First-principles data

K2CaMgAs2 (P-4m2), Sn incorporated on the As sublattice, 1 in every 8 substituted by MACE-MPA-0 (machine-learned potential) => ΔE_sub 1.6 eV
Ag2In2Se3Te (C2), Zn incorporated on the In sublattice, 1 in every 8 substituted by PET-OMat-S (machine-learned potential) => ΔE_sub 0.3 eV
ZrS3 (P21/m), Ag incorporated on the Zr sublattice, 1 in every 8 substituted by HSE06+D3(BJ) => ΔE_sub 8.2 eV
Zr2ZnN (R-3m), Hf substituting for Zr, 1 in 14 by HSE => ΔE_sub 0.1 eV
TiP-type ZrP, B incorporated on the P sublattice (site 1 of 2), 1 in every 16 substituted by GGA-PBEsol => ΔE_sub 1.8 eV
NbAu2 (P6/mmm), Pb incorporated on the Au sublattice, 1 in every 18 substituted by GGA-PBEsol (remark: doubtful) => ΔE_sub 2.2 eV
LaZnSn (P63/mmc), Zr incorporated on the La sublattice (site 1 of 2), 1 in every 12 substituted by GGA-PBEsol => ΔE_sub 1.7 eV
Ti5PtZn2 (C2/m), In incorporated on the Zn sublattice, 1 in every 8 substituted by TM (remark: doubtful: it includes the strain energy of another functional's geometry) => ΔE_sub 0.0 eV
Ga7AlSb8 (Amm2), Si incorporated on the Ga sublattice (site 3 of 4), 1 in every 14 substituted by PET-MAD-S 1.6 (machine-learned potential) => ΔE_sub 1.0 eV
D022 NbPd3 (I4/mmm), Sc incorporated on the Pd sublattice (site 1 of 2), 1 in every 27 substituted by r²SCAN+SOC (remark: doubtful: it includes the strain energy of another functional's geometry) => ΔE_sub 0.3 eV
In2Ga3PAs4 (Cm), Cd incorporated on the In sublattice (next to 3 As and 1 P), 1 in every 6 substituted by GGA-PBEsol => ΔE_sub 0.7 eV
Al6C3N2 (R-3m), In incorporated on the Al sublattice (next to 1 C and 3 N), 1 in every 18 substituted by PET-OMAD-S (machine-learned potential) => ΔE_sub 2.3 eV
Ti2Ni3Si4 (P21/c), Hf incorporated on the Ti sublattice, 1 in every 8 substituted by r²SCAN => ΔE_sub -0.2 eV
Ga7AlN5P3 (Pm), C incorporated on the N sublattice (site 1 of 5), 1 in every 10 substituted by HSE => ΔE_sub 2.0 eV
orthorhombic Sb2S3, Ge incorporated on the Sb sublattice (3-fold site), 1 in every 16 substituted by BEEF-vdW (remark: doubtful: it includes the strain energy of another functional's geometry) => ΔE_sub 0.8 eV
Pt5Se8Te2 (P-1), Cl incorporated on the Se sublattice (site 1 of 4), 1 in every 16 substituted by r²SCAN+D3(BJ) => ΔE_sub 0.3 eV